{"compound": "trigonal Al2CNTi4", "space_group": "No. 162", "system": "P = 20 GPa", "method": "SCAN+rVV10", "N(E) within ~0.4 eV of EF [states/eV per atom]": 0.379}